At the RPBE//r2SCAN+rVV10 level, the reaction Si2H5* → SiH2* + SiH3* (decomposition of an adsorbed fragment; the group's SiH3 moves to a surface Ge atom that is three or more bonds from its site, and its Si atom bonds to a surface Ge atom that is two bonds from its site) at the two atoms of one dimer (Ge-Si2H5 and Ge-H) on otherwise clean silicon (001)-(2×1) surface whose top atomic layer is germanium (2.36 nm² cell) (remark: not checked against measurements) shows a ΔEr to the product at the lowest-energy site found of -0.32 eV. According to HISS, oxygen vacancy with incorporated selenium near the interface between amorphous Al2O3 and the amorphous InGaZnO4 beneath it (0.6 Å into the amorphous Al2O3 from interface 1) (remark: one site in one model; includes a wider rearrangement of the stack; not checked against measurements) has a binding energy Eb referenced to an isolated Se atom, positive for a bound state, with the defect charge unchanged at 0 of 4.44 eV. According to transition-state theory on RPBE with r2SCAN+rVV10's prefactor, a single Cu adatom on one layer of pseudomorphic Ta on W(110) (remark: not checked against measurements; the added element's arrangement is assumed) has a single-path hopping rate in the most favorable direction at 25 °C of 7.6e+07 s⁻¹, a single-path hopping rate in the most favorable direction at 100 °C of 5.2e+08 s⁻¹, a single-path hopping rate in the most favorable direction at 250 °C of 4.7e+09 s⁻¹ and a single-path hopping rate in the most favorable direction at 400 °C of 1.6e+10 s⁻¹. According to DD-r2SCAN, nitrogen-site arsenic in wurtzite AlN (in its lowest form at each charge) (remark: the spin is unsure; not checked against measurements) has a transition level ε(2+/1+) measured from the VBM of 1.01 eV, a pressure coefficient of the energy separation from the VBM up to the (+2/+1) level of 3 meV/GPa and a linear pressure coefficient of E_CBM − ε(+2/+1) of 41 meV/GPa. According to harmonic transition-state theory on r2SCAN+rVV10//rev-vdW-DF2, the reaction BN(C(CH3)(NCH3))(CH3)* → Me-amd* + B* on Rh(111) (Me-amd: N,N'-dimethylacetamidinate) (remark: the same calculation in rev-vdW-DF2 missed its lab check on barriers; the slab's lower magnetic state isn't used) has a log₁₀ of the forward rate constant kf (s⁻¹) at 200 °C of -1.5, a log₁₀ of the forward rate constant kf (s⁻¹) at 300 °C of 1.0, a log₁₀ of the forward rate constant kf (s⁻¹) at 400 °C of 2.7 and a log10 of the reverse rate coefficient in s⁻¹ per surface site at 300 °C, for unit coverages of the reacting species of 8.2. At the r2SCAN on r2SCAN+rVV10 geometries level, a surface O atom (bonded to H and 2 Hf, and to Sn of the adsorbate; 0.1 Å above the adsorbate-free surface's top heavy atom) beside the adsorbed product of the step O-H* + Sn(NMe2)4 → O-Sn(NMe2)3* + HNMe2 on hydroxylated monoclinic HfO2(001), with 7.6 bridging OH per nm² (coverage 0.95 per nm²) (remark: the product may have lower forms) shows a Bader effective charge of oxygen in the ground state of -1.33 e and an O Bader charge (core-hole state, incl. hole charge) of -0.85 e. According to r2SCAN ΔSCF on HSE06 geometries, an N atom (bonded to 1 Si at 1.82 Å and 3 Ga at 1.94 to 1.95 Å; 0.7 Å into the Al0.25Ga0.75N from the interface at the N face (000-1) of Al0.25Ga0.75N) in a stack of Al0.25Ga0.75N/SiO2 heterostructure formed on the polar surfaces of Al0.25Ga0.75N (remark: atoms' shifts narrowly missed their lab check; one small model of the interface) has a N 1s chemical shift from the average binding energy in the bulk-like region of the Al0.25Ga0.75N of 0.37 eV. At the r2SCAN+rVV10 level, NMe3 adsorbed on amorphous SiO2 with 4.1 OH per nm² (coverage 0.69 per nm², intact) (remark: one small patch, and a learned potential made the glass; the surface is metastable, as it has a lower form; at best metastable, as a reacted form is lower in r2SCAN+rVV10) shows an O-H(surf)···N hydrogen bond length (shortest, H···N) of 1.46 Å and a largest change in C–N bond distance upon adsorption of 0.017 Å. According to CCSD(T)//ωB97X-D3(BJ), the gas-phase ion-pair formation e⁻ + TaO(OMe)2 → TaO(OMe)⁺ + OCH3⁻ + e⁻ (remark: not checked against measurements) has a thermodynamic energy threshold E_thr at 0 K of 10.76 eV. At the r2SCAN-D4//ωB97X-D3(BJ) level, the gas-phase dissociative ionization e⁻ + WCl5(OMe2) → WCl5⁺ + Me2O + 2 e⁻ (remark: not checked against measurements) shows a thermodynamic energy threshold E_thr at 0 K of 9.12 eV. According to LAK on r2SCAN geometries, Bi-doped Ge (Fd-3m, 3.12 at.% substitutional Bi, 1.4×10²¹ cm⁻³) (periodic array of neutral dopants, at the undoped r2SCAN lattice, no spin-orbit coupling, conduction band edge taken at L) (remark: not checked against measurements; the sampled k-points may miss some valleys) has an EF − EC (undoped host with the same number of electrons in jellium) of 0.483 eV. According to r²SCAN, an In atom (bonded to 5 O; to 6 O without the defect; 2.49 Å from the defect) at an O vacancy (charge +2; the missing O was bonded to 4 In; nearest metals In at 2.3 Å, In at 2.3 Å, In at 2.5 Å, In at 3.0 Å and In at 3.2 Å) in a-InGaO (In:Ga = 3:1) (remark: such values missed their lab check, which had only other elements; a learned potential made the glass; includes a lasting rearrangement of the glass) has a ¹¹⁵In nuclear quadrupole coupling constant (C_Q) of 135 MHz and a ηQ of 0.66. At the r2SCAN+rVV10 level, ZrO2 in the tetragonal P42/nmc structure with Zn replacing 3.12% of the cations, charge-balanced by vacancies on 1.56% of the O sites (clamped to the polar phase's (001) plane at -2% biaxial strain, in its own lowest orientation, one quasi-random Zr31ZnO63 cell) (remark: not checked against measurements) shows a shortest pseudocubic lattice parameter of 4.957 Å, an intermediate edge length of the pseudocubic cell of 5.158 Å and a longest cell edge in the pseudocubic setting of 5.211 Å. According to optB88-vdW//rev-vdW-DF2, the C(CCH)CCHCHCH ring adsorbed on Al/Ni-terminated NiAl(110) (remark: the same calculation in rev-vdW-DF2 missed its lab check) has an E_form using CH4 gas and H2 gas as references of 9.05 eV. At the a collision-limit estimate on CCSD(T)//PBE0-D3(BJ) level, the gas-phase reaction ZnMe(SH) → ZnMe + SH (remark: not checked against measurements) shows a common logarithm of an upper bound on the high-pressure-limit rate constant in s⁻¹ at 200 °C of -24.2, a common logarithm of an upper bound on the high-pressure-limit rate constant in s⁻¹ at 300 °C of -17.0 and a common logarithm of an upper bound on the high-pressure-limit rate constant in s⁻¹ at 400 °C of -12.0. At the LC-ωPBE-D3(BJ)/SMD//B3LYP-D4 with no outer waters level, the aqueous conversion of [Pb(C2H6O7P2)(H2O)3] (roughly square pyramidal, singlet, ligand bound by 2 phosphoryl O, protonated at alcohol O and phosphoryl O ×2) to [Pb(C2H6O7P2)(H2O)] (trigonal pyramidal, singlet, ligand bound by 2 phosphoryl O, protonated at alcohol O and phosphoryl O ×2) (balanced by liquid water; ligand, in any protonation state: 1-hydroxyethane-1,1-diphosphonate) (remark: not checked against measurements) shows a standard free energy change ΔG° at 25 °C of -18.5 kJ mol⁻¹.